First-principles data

Y3PdCd2 in P4/mmm, tetragonal / mBEEF / average volume per atom 24.5 Å3/atom
CaRuO4 in I41/a, tetragonal, +1% biaxial strain in the (001) plane / DFT-HSE06 / average volume per atom 13.2 Å3/atom
Sr2AlNbO6 in Fm-3m, +1.5% uniaxial strain along [111] / PET-MAD-S 1.6+D3(BJ) (machine-learned potential) / average volume per atom 11.8 Å3/atom
LuRuSn in P4/nmm, tetragonal / DFT-HSE06 / average volume per atom 21.9 Å3/atom
InAl3As3P in P3m1, trigonal / PET-OMat-S (machine-learned potential) / average volume per atom 24.2 Å3/atom
BaCaMg6La4 in I4/mmm, tetragonal / DFT-PBEsol / average volume per atom 31.4 Å3/atom
InAl3N3As in R3m, rhombohedral / HSE12s+SOC / average volume per atom 14.1 Å3/atom
AuAgIn in F-43m, cubic / DFT (LDA) / average volume per atom 20.9 Å3/atom
LiIr2 in Fd-3m / AM05+U / average volume per atom 15.7 Å3/atom
PbHgBr2I2 in C2/m / MACE-MPA-0+D3(BJ) (machine-learned potential) / average volume per atom 35.4 Å3/atom
HfTa3P4 in Pm-3m, cubic / r2SCAN+rVV10+SOC / average volume per atom 16.3 Å3/atom
Rb2NaRhBr6 in P-3m1 / DFT-PBEsol / average volume per atom 32.5 Å3/atom
Y2MoWO8 in C2 / DFT-HSE06 / average volume per atom 12.1 Å3/atom
Pt2CuAl in P4/mmm, tetragonal / PET-OMAD-S (machine-learned potential) / average volume per atom 13.6 Å3/atom
PdPtNi2GeSi in P4mm / DFT-r2SCAN / average volume per atom 13.0 Å3/atom
LiZn2ScSe4 in I-42m, tetragonal, at 1 GPa / DFT-r2SCAN / average volume per atom 23.8 Å3/atom